* La-123 (LaBa2Cu3O7): DFT (PBE) (remark: doubtful) mean density of states in a window of roughly ±0.4 eV centred on E_F 0.336 states/eV per atom